Compound & Case & Functional & Remark & Atoms-in-molecules (AIM) charge on the Al undergoing attack [e] & Bader charge on the leaving O atom [e] \\
\hline
amorphous Al$_2$O$_3$ network & reaction Al-O + H2 → Al-H + H-O of one molecule with one Al-O bond, at one 1.79 Å bond picked as typical, with the attacked Al bonded to 5 O, and the leaving O to 3 Al at angles of 121° and 129° to the bond, before the molecule comes & r²SCAN+rVV10 & a learned potential made the glass & 2.50 & -1.66 \\